rigid-ion Morse (force field) run on diopside (calcium magnesium disilicate), uniaxial strain ∥ [010]: +1.5%, transverse dimensions constant finished: elastic strain energy = 1.249 meV atom⁻¹, uniaxial stress σ (positive in tension) = 2.320 GPa
Vashishta (force field) run on 2H-carborundum, (0001) biaxial strain, ε = -0.75% finished: elastic strain energy = 1.655 meV atom⁻¹, average in-plane stress (σxx + σyy)/2 (tensile > 0) = -3.523 GPa
DFT (r2SCAN) run on BaPbSn2O6 in P4/mmm, +1% uniaxial strain along [001] finished: elastic strain energy = 0.954 meV atom⁻¹, uniaxial stress σ (positive in tension) = 2.421 GPa
DFT-PBE run on Si7C3 in R3m, No. 160, (0001) biaxial strain, ε = -0.75% (remark: doubtful) finished: elastic strain energy = 1.117 meV atom⁻¹
LAK run on CdInAlO4 in R3m, +1.5% biaxial strain in the (0001) plane finished: elastic strain energy = 3.641 meV atom⁻¹, average in-plane stress (σxx + σyy)/2 (tensile > 0) = 3.308 GPa
PW91 run on Mn6AuGaC2 in P4/mmm, No. 123, (100) biaxial strain, ε = -0.5% (remark: doubtful: it includes the strain energy of another functional's geometry) finished: elastic strain energy = 1.330 meV atom⁻¹
SevenNet-l3i5+D3(BJ) (machine-learned potential) run on Cs2AgGaCl6 in P-3m1, No. 164, +2.4% [0001] uniaxial strain finished: elastic strain energy = 1.748 meV atom⁻¹, uniaxial stress σ (positive in tension) = 0.797 GPa
PET-OMat-S+D3(BJ) (machine-learned potential) run on BaFe2HfO6 in R3, No. 146, (0001) biaxial strain, ε = -3.6% finished: elastic strain energy = 33.60 meV atom⁻¹, average in-plane stress (σxx + σyy)/2 (tensile > 0) = -12.38 GPa
MACE-MPA-0 (machine-learned potential) run on Y2HfSiO7 in Cm, No. 8, +0.5% [001] uniaxial strain finished: elastic strain energy = 0.091 meV atom⁻¹, uniaxial stress σ (positive in tension) = 0.400 GPa
MACE-MPA-0+D3(BJ) (machine-learned potential) run on elemental selenium in P3121, No. 152, [0001]–[11-20] shear strain: +3.6% (remark: doubtful: it relaxed to a cell whose proportions differ from the given one's by over 8%) finished: elastic strain energy = 1.233 meV atom⁻¹, shear stress component = 0.376 GPa
SevenNet-l3i5 (machine-learned potential) run on BiRuO3 in R3c, No. 161, [0001]–[1-100] shear strain: +4.5% finished: elastic strain energy = 4.461 meV atom⁻¹, shear stress component = 2.470 GPa
DFT-PBE run on Al2InN3 in P-3m1, No. 164, (0001) biaxial strain, ε = -2% finished: elastic strain energy = 14.34 meV atom⁻¹, average in-plane stress (σxx + σyy)/2 (tensile > 0) = -11.77 GPa